Calculated properties

Task: estimate the DFT-PBEsol result for Mn2IrCo (space group C2/m, No. 12) (+3% biaxial strain in the (001) plane) (remark: not the ground state).
Answer: cell volume per atom 11.7 Å3/atom

Task: estimate the DFT-r2SCAN result for La2FeGaO6 (space group P4/mmm).
Answer: density of states within about 0.2 eV of the Fermi energy 0.109 states/eV per atom and spin polarization near EF -1.11 %

Q: What does GFN1-xTB (tight binding) give for ordered Hf0.25Ti0.75O2 (space group Pm, No. 6) (+2% biaxial strain in the (001) plane, other dimensions held) (remark: doubtful: it relaxed to a cell whose proportions differ from the given one's by over 8%)?
A: The calculated minimum direct band gap is 1.999 eV.

Task: estimate the DFT-PBEsol result for InAlAsSb (space group Pm, No. 6).
Answer: density 4.950 g/cm³, mean nearest-neighbour distance 2.572 angstrom, lattice constant a 7.470 angstrom, unit-cell parameter b 4.309 angstrom, c-axis lattice parameter 7.480 angstrom and lattice parameter β (conventional cell) 109.4 deg

Task: estimate the DFT-PBEsol result for Ag2NiSn (space group Pm, No. 6).
Answer: wavenumber of the lowest-lying optical phonon at the Brillouin zone centre (negative if imaginary) 41.85 1/cm

Task: estimate the DFT-PBE result for GdInO3 (space group C2/m) (on the lattice of GdGaO3).
Answer: mean nearest-neighbour distance 2.110 angstrom and mean distance d_avg of the 4 nearest atoms from the In site 2.121 angstrom

Task: estimate the DFT-PBEsol result for fluorite-type Si2Ni.
Answer: E_form -0.45 eV/atom
Experimentally, it has a formation enthalpy of -87 kJ/mol.

Task: estimate the DFT-PBEsol result for GeC3O8 (space group C2, No. 5) (+2% uniaxial strain along [100]).
Answer: cell volume per atom 9.0 Å3/atom